First-principles data

fluorinated monoclinic HfO2(001), with 7.6 bridging F per nm², recoil ejection of Hf from the surface, kick along the outward normal to the Hf atom, which has 4 Hf-O and 2 Hf-F bonds to the surface and lies 1.13 Å below the highest atom, 1.06 nm² cell at 0 K, one trajectory after a recoil of 17.35 eV, the departing fragment being the kicked atoms with any ligands that hung on them, less any that have broken away | r²SCAN molecular dynamics (remark: may be off, as the trajectory didn't conserve energy well) | magnetic moment within the departing fragment's atomic spheres (at 138.08 fs): 0.00 μB | magnetic moment within the departing fragment's atomic spheres (at 181.38 fs): 0.00 μB | magnetic moment within the departing fragment's atomic spheres (at 225.27 fs): 0.00 μB | magnetic moment within the departing fragment's atomic spheres (at 278.78 fs): 0.00 μB | magnetic moment within the departing fragment's atomic spheres (at 330.17 fs): 0.00 μB | magnetic moment within the departing fragment's atomic spheres (at 371.67 fs): 0.00 μB